DFT results

NiTaO4 (Cmmm); MACE-MPA-0 (machine-learned potential); wavenumber of the lowest-lying optical phonon at the Brillouin zone centre (negative if imaginary): 86.96 cm⁻¹
La3ScO6 (R3); SevenNet-l3i5 (machine-learned potential); wavenumber of the lowest-lying optical phonon at the Brillouin zone centre (negative if imaginary): 106.7 cm⁻¹
GaBP2 (R3m), (0001) biaxial strain, ε = -1%; DFT-PBE; wavenumber of the lowest-lying optical phonon at the Brillouin zone centre (negative if imaginary): 127.3 cm⁻¹
4H-carborundum, (11-20) biaxial strain, ε = +2%; DFT-PBEsol; wavenumber of the lowest-lying optical phonon at the Brillouin zone centre (negative if imaginary): 186.5 cm⁻¹; average ε∞: 7.319 [experiment: unstrained SiC (4H, P63mc): electronic permittivity = 6.56 (in the basal plane)]
ordered InCl0.5I0.5 (P4/mmm); DFT-r2SCAN; wavenumber of the lowest-lying optical phonon at the Brillouin zone centre (negative if imaginary): -71.61 cm⁻¹
TaPbSe2 (P-6m2); DFT-PBEsol; wavenumber of the lowest-lying optical phonon at the Brillouin zone centre (negative if imaginary): 20.45 cm⁻¹
cubic caesium hexafluoroaluminate (Fm-3m), uniaxial [111] strain of +2%; DFT-PBEsol; wavenumber of the lowest-lying optical phonon at the Brillouin zone centre (negative if imaginary): -46.70 cm⁻¹; average ε∞: 2.330; n_avg (long-wavelength limit, mean over directions): 1.526; Δn (ne − no): -0.004
MgGe3Zn2O6 (P3m1); SevenNet-0 (machine-learned potential); wavenumber of the lowest-lying optical phonon at the Brillouin zone centre (negative if imaginary): -100.4 cm⁻¹